How well do first-principles methods describe Yb4Os7Ge6 (Im-3m)?

Lattice constant a. Calculations give 8.268 Å with r2SCAN. Experiment gives 8.288 Å (U4Re7Si6 type).